Calculations on N on O's site in amorphous In-Ga-Zn oxide (In:Ga:Zn = 1:2:1) (at an O site originally bonded to Ga at 1.82 Å, Ga at 1.87 Å, In at 2.08 Å) with DFT (r2SCAN) (remark: a learned potential made the glass; not checked against measurements, and a related check on crystals missed; a single hole may be bound too weakly; one site in one model) yield an effective correlation energy U of 0.99 eV.

With DFT (r2SCAN), we obtain for one N atom replacing one O atom in amorphous In-Ga-Zn oxide (In:Ga:Zn atomic ratio 3:2:1) (at an O site originally bonded to Ga at 1.85 Å, Ga at 1.97 Å, In at 2.25 Å, In at 2.63 Å) (remark: a learned potential made the glass; not checked against measurements, and a related check on crystals missed; a single hole may be bound too weakly; one site in one model; includes a lasting rearrangement of the glass) an effective correlation energy U of 0.20 eV.

Calculations on nitrogen incorporated in place of oxygen in a low-density amorphous InGaZnO4 network (mass density 5.24 g/cm³) (at an O site originally bonded to Zn at 1.86 Å, Zn at 1.89 Å, In at 2.05 Å) with HISS (remark: a learned potential made the glass; not checked against measurements, and a related check on crystals missed; a single hole may be bound too weakly; one site in one model) yield an effective correlation energy U of 1.26 eV.

With hybrid DFT (HSE06), we obtain for H interstitial near Si3N4 on both polar faces of GaN (1.8 Å into the amorphous Si3N4 from interface 2, the N face, (000-1), of GaN against Si3N4, bonded to 1 N at charge +1, bonded to 1 Si at charge -1) (remark: one site in one model; the H stays a proton, with its electrons on the stack's own atoms; its depth differs with its charge; this method missed its lab check) a spacing of the (q/q−1) and (q+1/q) charge transition levels, U_eff = ε(q/q−1) − ε(q+1/q), at q = 0 of -0.92 eV.

Calculations on oxygen interstitial (O_i) in a-In-Ga-Zn-O with In:Ga:Zn = 1:1:4 (at a site where it rests at charge 0 as a peroxide ion, with O bonded to Zn at 2.02 Å, Zn at 2.06 Å, In at 2.62 Å, and O bonded to Zn at 2.03 Å, Zn at 2.05 Å, Zn at 2.10 Å) with HSE06 (relaxed in HSE06) (remark: a learned potential made the glass; not checked against measurements, and a related check on crystals missed; one site in one model) yield an effective correlation energy U of -0.35 eV.

Calculations on a vacant Ge site near the interface between a pseudomorphic Si0.75Ge0.25 layer and its Si(001) substrate (0.7 Å into the Si0.75Ge0.25 from interface 1, at a site bonded to 4 Si) with HISS (remark: one site in one model; a nearby site is lower; a lower state of another sort isn't counted; the same calculation in HSE06 missed its lab check) yield a spacing of the (q/q−1) and (q+1/q) charge transition levels, U_eff = ε(q/q−1) − ε(q+1/q), at q = +1 of 0.13 eV.

Calculations on interstitial H near the interface of Si4O5N2 on Si(001) (0.5 Å into the Si from interface 2, bonded to 1 N at charge +1, bonded to 1 Si at charge -1) with TASK (remark: one site in one model; its depth differs with its charge; the same calculation in HSE06 missed its lab check) yield a spacing of the (q/q−1) and (q+1/q) charge transition levels, U_eff = ε(q/q−1) − ε(q+1/q), at q = 0 of -0.30 eV.

With DD-PBE0, we obtain for N on O's site in amorphous In-Zn oxide (In:Zn = 1:2) (at an O site originally bonded to Zn at 1.92 Å, Zn at 1.99 Å, Zn at 2.08 Å, In at 2.10 Å) (remark: a learned potential made the glass; not checked against measurements, and a related check on crystals missed; a single hole may be bound too weakly; one site in one model) an effective correlation energy U of -1.14 eV.

Calculations on one N atom replacing one O atom in amorphous In-Ga-Zn oxide (In:Ga:Zn atomic ratio 3:1:2) (at an O site originally bonded to Zn at 1.94 Å, Ga at 1.95 Å, Zn at 2.06 Å, In at 2.24 Å) with DFT (r2SCAN) (remark: a learned potential made the glass; not checked against measurements, and a related check on crystals missed; a single hole may be bound too weakly; one site in one model; may include the glass's own relaxation) yield an effective correlation energy U of -0.36 eV.

With hybrid DFT (HSE06), we obtain for interstitial O in amorphous In-Ga oxide (In:Ga = 2:1) (at a site where it rests at charge 0 as a peroxide ion, with O bonded to Ga at 1.98 Å, In at 2.30 Å, In at 2.32 Å, and O bonded to Ga at 2.13 Å, In at 2.13 Å) (remark: a learned potential made the glass; not checked against measurements, and a related check on crystals missed; a single hole may be bound too weakly; one site in one model) an effective correlation energy U of -0.98 eV.

Calculations on a single O2 molecule in an interstitial position in amorphous 1:1 Ga-Zn oxide (at a site beside a void where it rests at charge 0 as a triplet O2 molecule, with O bonded to no metal, and O bonded to Zn at 2.39 Å) with HSE06 (relaxed in HSE06) (remark: a learned potential made the glass; not checked against measurements, and a related check on crystals missed; one site in one model) yield an effective correlation energy U of -0.22 eV.

Calculations on oxygen interstitial (O_i) in a-In-Ga-Zn-O with In:Ga:Zn = 1:4:1 (at a site where it rests at charge 0 as a peroxide ion, with O bonded to Ga at 1.90 Å, Zn at 2.00 Å, and O bonded to Ga at 2.00 Å, Ga at 2.18 Å) with HISS (remark: a learned potential made the glass; not checked against measurements, and a related check on crystals missed; a single hole may be bound too weakly; one site in one model) yield an effective correlation energy U of 0.45 eV.

Calculations on an O vacancy near the interface of amorphous Al2O3 on cubic bixbyite In2O3(001) (2.4 Å into the bixbyite In2O3 from interface 1, at a site bonded to 4 In) with DFT (r2SCAN) (remark: one site in one model; the same calculation in HSE06 missed its lab check) yield a spacing of the (q/q−1) and (q+1/q) charge transition levels, U_eff = ε(q/q−1) − ε(q+1/q), at q = +1 of -0.19 eV.

With DFT (r2SCAN), we obtain for near-interfacial H_i defect in an a-Hf0.5Zr0.5O2/a-SiO2 stack (1.3 Å into the amorphous SiO2 from interface 1, bonded to 1 O at charge +1, bonded to 1 Si at charge -1) (remark: one site in one model; the H stays a proton, with its electrons on the stack's own atoms; its depth differs with its charge; the same calculation in HSE06 missed its lab check) a spacing of the (q/q−1) and (q+1/q) charge transition levels, U_eff = ε(q/q−1) − ε(q+1/q), at q = 0 of -2.81 eV.

With TASK, we obtain for oxygen vacancy (V_O) close to the interface between amorphous Al2O3 and amorphous SiO2 (1.7 Å into the amorphous SiO2 from interface 1, at a site bonded to 2 Si) (remark: one site in one model; not converged with the cell's size; the same calculation in HSE06 missed its lab check) a spacing of the (q/q−1) and (q+1/q) charge transition levels, U_eff = ε(q/q−1) − ε(q+1/q), at q = +1 of -0.58 eV.

With HSE06 (relaxed in HSE06), we obtain for STHs (O-O peroxide defect, q = +2) in a-In-Zn-O (In/Zn = 1/3) (on atoms within a few Å of an O site at the top of the valence band, originally bonded to Zn at 1.93 Å, Zn at 2.03 Å, In at 2.09 Å) (remark: a learned potential made the glass; not checked against measurements, and a related check on crystals missed; one site in one model) an effective correlation energy U of -0.48 eV.